We ran r2SCAN+D3(BJ) on C8H12S4 (#2) (remark: doubtful) and found that its CBM effective mass is 2.45 m0. We ran DFT (LDA) on C3H6N8 (#2) (at p = 2 GPa) (remark: doubtful) and found that its CBM effective mass is 4.23 m0.